Simulation summary

compound; symmetry; functional; shortest distance between tantalum and a neighbouring atom [Å]
M-yttrium orthotantalate; C2/c, No. 15; GGA-PBEsol; 1.871